Q: What does r2SCAN give for Y₂CoSi₃ (Fmmm, #69)?
A: The magnetization M is 0.00 μB per atom.

Task: estimate the r2SCAN result for CeRh₄B₄ (P4₂/nmc, #137).
Answer: orbital-resolved DOS at E_F for Ce 5d (eV⁻¹ per Ce atom) 0.45, orbital-resolved DOS at E_F for Ce 4f (eV⁻¹ per Ce atom) 1.89, orbital-resolved DOS at E_F for Rh 4d (eV⁻¹ per Rh atom) 0.49 and orbital-resolved DOS at E_F for B 2p (eV⁻¹ per B atom) 0.24

Task: estimate the r2SCAN result for Y₂CoRhAl₄ (Amm2, #38).
Answer: interband part of Im ε(ω) at a photon energy of 0.5 eV 59, interband part of Im ε(ω) at a photon energy of 0.75 eV 40, interband part of Im ε(ω) at a photon energy of 1 eV 28, interband part of Im ε(ω) at a photon energy of 1.25 eV 22, interband part of Im ε(ω) at a photon energy of 1.5 eV 20 and interband part of Im ε(ω) at a photon energy of 2 eV 17

Q: What does r2SCAN give for LaMg₂Ge₂ (I4/mmm, #139)?
A: The plasma energy ħω_p is 4.71 eV, the rms band velocity at the Fermi level is 6.59 ×10⁵ m/s, the ρ_0 × λ is 15.4 ×10⁻¹⁶ Ω m², the ω_p,min is 3.37 eV, the Drude plasma energy (maximum over directions) is 6.62 eV and the ρλ along the most favorable axis is 8.28 ×10⁻¹⁶ Ω m².

Q: What does r2SCAN give for TiPtAl (P6₃/mmc, #194)?
A: The average Bader volume of Ti is 10.4 Å^3, the average Bader volume of Pt is 28.7 Å^3 and the average Bader volume of Al is 6.8 Å^3.

Q: What does r2SCAN give for K2ZnSnF6 (R-3)?
A: The mean atomic volume is 16.0 Å3/atom.

Q: What does r²SCAN+rVV10 give for KAgMgCl₆ (C2, #5)?
A: The hull distance is 84 meV per atom, the E_coh is 2.95 eV atom⁻¹ and the calculated density is 2.61 g cm⁻³.

Task: estimate the r2SCAN result for La₁₁Mg₉Ag₄ (Cmmm, #65).
Answer: La 5d orbital occupancy per atom 2.7, E_F-referenced center of mass of the occupied La 5d partial DOS -1.24 eV, La 4f orbital occupancy per atom 0.1, E_F-referenced center of mass of the occupied La 4f partial DOS -0.85 eV, Ag 4d orbital occupancy per atom 9.7 and E_F-referenced center of mass of the occupied Ag 4d partial DOS -5.36 eV

Task: estimate the r2SCAN result for Tb₅Pd₂In₄ (Pbam, #55).
Answer: V_zz at the Pd nucleus 13.5 ×10²¹ V/m², EFG asymmetry parameter η at the Pd site 0.42, Pd quadrupolar coupling constant C_Q (absolute value) 215 MHz and Pd NQR frequency ν_NQR (highest line) 62.3 MHz

Q: What does r2SCAN give for Ti₂Nb₂Ir (I4/mmm, #139)?
A: The L* (CIELAB colour) is 83, the CIELAB a* (+ red, − green) is 1, the b* is 6 and the chroma (C*_ab) is 6.

Task: estimate the r2SCAN result for Sr3Pd20P6 (Fm-3m).
Answer: K_0 143 GPa

Q: What does r2SCAN give for ZnInGa₄ (C2/m, #12)?
A: The optical absorption per unit volume of a small spherical particle in water between 400 and 700 nm is 4.6 μm²/μm³ and the optical absorption per unit volume of a small spherical particle in water between 700 and 1350 nm is 1.3 μm²/μm³.

Q: What does r2SCAN give for CePd₅Al₂ (I4/mmm, #139)?
A: The NN Pd–Al separation is 2.56 Å and the NN Ce–Pd separation is 2.95 Å.

Task: estimate the r2SCAN result for LaMnPdGe₂ (I-4m2, #119).
Answer: on-site magnetic moment m_La 0.04 μB, on-site magnetic moment m_Mn 3.86 μB, on-site magnetic moment m_Pd 0.12 μB and on-site magnetic moment m_Ge -0.05 μB

Q: What does r2SCAN give for Sr4CaMn2O6S2 (P-4m2)?
A: The logarithmic derivative of the magnetic moment with respect to volume is 0.11 and the inverse volume compressibility is 88.6 GPa.

Q: What does r2SCAN give for Ca₂ZrSi₄O₁₂ (P2₁/m, #11)?
A: The 46 component of the elastic stiffness tensor in Voigt notation is 0.7 GPa.

Q: What does r2SCAN give for Ca3Mg2In (Cmmm)?
A: The orbital-resolved DOS at E_F for Ca 3d (eV⁻¹ per Ca atom) is 0.57, the orbital-resolved DOS at E_F for In 5s (eV⁻¹ per In atom) is 0.030 and the orbital-resolved DOS at E_F for In 5p (eV⁻¹ per In atom) is 0.52.

Task: estimate the r²SCAN+U result for Li₆Mn₅Fe(BO₃)₆ (Pm, #6).
Answer: average Bader volume of Li 3.0 Å^3, average Bader volume of Mn 10.9 Å^3, average Bader volume of Fe 10.7 Å^3, average Bader volume of B 1.6 Å^3 and average Bader volume of O 14.9 Å^3

Task: estimate the r2SCAN result for Sc₄Zr₂S₉ (P-3c1, #165).
Answer: plasma energy ħω_p 0.92 eV, rms band velocity at the Fermi level 1.62 ×10⁵ m/s, ρ_0 × λ 101 ×10⁻¹⁶ Ω m², ω_p,min 0.88 eV, Drude plasma energy (maximum over directions) 1.00 eV and ρλ along the most favorable axis 100 ×10⁻¹⁶ Ω m²

Task: estimate the r2SCAN result for BaPtGa (P2₁3, #198).
Answer: plasma energy ħω_p 3.18 eV, rms band velocity at the Fermi level 4.23 ×10⁵ m/s and ρ_0 × λ 23.0 ×10⁻¹⁶ Ω m²

Q: What does r2SCAN give for RhHf₃S₆ (R-3, #148)?
A: The orbital-resolved DOS at E_F for Rh 4d (eV⁻¹ per Rh atom) is 0.92, the orbital-resolved DOS at E_F for Hf 5d (eV⁻¹ per Hf atom) is 0.49 and the orbital-resolved DOS at E_F for S 3p (eV⁻¹ per S atom) is 0.094.

Q: What does r²SCAN+rVV10 give for C4H16I4N2O2Pb (P21/c)?
A: The Pugh's ratio B/G is 2.27, the longitudinal speed of sound is 2.83 km/s, the transverse acoustic velocity is 1.49 km/s, the average elastic wave velocity v_m is 1.66 km/s, the Debye temperature is 207 K and the κ_ph,min is 0.57 W/(m K).

Q: What does r2SCAN give for Na₉Sn₄ (P6₃/mmc, #194)?
A: The interband part of Im ε(ω) at a photon energy of 0.5 eV is 10, the interband part of Im ε(ω) at a photon energy of 0.75 eV is 14, the interband part of Im ε(ω) at a photon energy of 1 eV is 9.7, the interband part of Im ε(ω) at a photon energy of 1.25 eV is 11, the interband part of Im ε(ω) at a photon energy of 1.5 eV is 9.9 and the interband part of Im ε(ω) at a photon energy of 2 eV is 12.

Q: What does r2SCAN give for CuNbSe2 (P63mc)?
A: The interband absorption onset energy is 1.12 eV, the solar energy absorption of an opaque layer is 57 %, the visible light transmittance of a 10 nm film is 34 %, the spectral extent of optical hyperbolicity is 0.00 eV and the absorptive part ε_2 of the interband dielectric function averaged from 800 to 2500 nm is 4.2.

Task: estimate the r²SCAN+rVV10 result for NaCu₂SbCl₆ (R-3, #148).
Answer: effective mass of conduction electrons within the a–b plane 0.62 mₑ and effective electron mass in the c direction 6.7 mₑ

Q: What does r²SCAN with spin–orbit coupling give for C₈H₆N₃NaO₂ (C2/c, #15)?
A: The r2SCAN gap with SOC is 3.19 eV.

Q: What does r2SCAN give for KGd(CO₃)₂ (C2/c, #15)?
A: The 44 component of the elastic stiffness tensor in Voigt notation is 13.4 GPa, the 55 component of the elastic stiffness tensor in Voigt notation is 24.1 GPa, the 66 component of the elastic stiffness tensor in Voigt notation is 65.4 GPa, the 15 component of the elastic stiffness tensor in Voigt notation is 4.9 GPa, the 25 component of the elastic stiffness tensor in Voigt notation is -7.4 GPa and the 35 component of the elastic stiffness tensor in Voigt notation is 3.7 GPa.

Q: What does r2SCAN give for NiRh7 (Fm-3m)?
A: The plasma energy ħω_p is 8.16 eV, the rms band velocity at the Fermi level is 5.64 ×10⁵ m/s, the ρ_0 × λ is 4.35 ×10⁻¹⁶ Ω m² and the degree of spin polarization of the current is -7 %.

Task: estimate the r2SCAN result for ScZrPd2 (P4/mmm).
Answer: spectral extent of optical hyperbolicity 0.00 eV and absorptive part ε_2 of the interband dielectric function averaged from 800 to 2500 nm 26

Q: What does r2SCAN give for Ti3GaC (Cmcm)?
A: The K_0 is 157 GPa.

Q: What does r²SCAN+U give for Na4CuTeO6 (C2/c)?
A: The formation energy is -1.64 eV atom⁻¹.

Task: estimate the r2SCAN result for ScMnFeSi₂ (I-4m2, #119).
Answer: spectral extent of optical hyperbolicity 0.00 eV and absorptive part ε_2 of the interband dielectric function averaged from 800 to 2500 nm 34